DFT results

formula, space group, method, result
HfTi3C2N2, P4mm, MS1, density of states within about 0.2 eV of the Fermi level 0.259 states/eV per atom
LaScAgGa, No. 216, HISS, density of states within about 0.2 eV of the Fermi level 0.521 states/eV per atom; mean Fermi velocity 4.088 10⁵ m/s